Within r2SCAN+D3(BJ), neutral Hg$_{Ca}$ in strontium calcium mercury phosphide (SrCaHgP$_{2}$) (space group Cmc2$_{1}$, orthorhombic) (30-atom cell, from the pure elements) is found to have a ΔE$_{f}$ of 3.51 eV. Neutral Va$_{Ti}$ (site 2 of 3) in titanium sulfide (Ti$_{2}$S$_{3}$) (space group P$\bar{3}$1c, trigonal) (40-atom cell, Ti-rich) was studied in HSE06 hybrid DFT (remark: doubtful: it includes the strain energy of another functional's geometry), where its ΔE$_{f}$ equals 2.54 eV. Neutral Va$_{Sn}$ (site 3 of 3) in La$_{2}$Ag$_{3}$CuSn$_{4}$ intermetallic (space group P$\bar{4}$m2, tetragonal) (30-atom cell, from the pure elements) was studied in HSE06 hybrid DFT (remark: doubtful: it includes the strain energy of another functional's geometry), where its ΔE$_{f}$ equals 1.07 eV. Neutral Va$_{Au}$ (next to 2 Ag and 10 Au) in Au$_{7}$Ag$_{2}$ intermetallic (space group P$\bar{3}$1m, trigonal) (27-atom cell, Au-rich) was studied in r2SCAN+SOC (remark: doubtful: it includes the strain energy of another functional's geometry), where its ΔE$_{f}$ equals 0.63 eV. A neutral B vacancy (site 1 of 2) in In2B2PAs3 (space group Cm) (32-atom cell, from the pure elements) was studied in HSE06 hybrid DFT (remark: doubtful: it includes the strain energy of another functional's geometry), where its ΔE$_{f}$ equals -0.93 eV. Neutral Va$_{Al}$ (next to 4 Ag and 8 Al) in AgAl intermetallic (space group C2/m, monoclinic) (24-atom cell, Ag-rich) was studied in MACE-MPA-0 (machine-learned potential), where its ΔE$_{f}$ equals 0.44 eV. Within TM, neutral Se$_{i}$ in ordered HgSe$_{0.5}$Te$_{0.5}$ (space group R3m, rhombohedral) (32-atom cell, from the pure elements) (remark: doubtful: it includes the strain energy of another functional's geometry) is found to have a ΔE$_{f}$ of 0.01 eV. Neutral Ti$_{W}$ (next to 8 W) in TiW$_{3}$ intermetallic (space group Fm$\bar{3}$m, cubic) (32-atom cell, W-rich) was studied in SCAN+rVV10 (remark: doubtful: it includes the strain energy of another functional's geometry), where its ΔE$_{f}$ equals 0.89 eV.